First-principles data

| compound | symmetry | method | formation energy [eV/atom] | lab value |
|---|---|---|---|---|
| HfAu3 | #59 | rVV10 | -0.5 | - |
| fluorite-type CoSi2 | - | r2SCAN+D3 | -0.5 | formation enthalpy = -100 kJ/mol |
| CaC2-type LuC2 | #139 | revPBE | -0.1 | formation enthalpy = -117 kJ/mol (298 K) |
| MoBr3 | Pmmn | DFT (PBE) | -0.6 | MoBr3 (phase not stated): formation enthalpy = -283.7 kJ/mol, or -0.7351 eV/atom (298.15 K, equilibrium measurements) |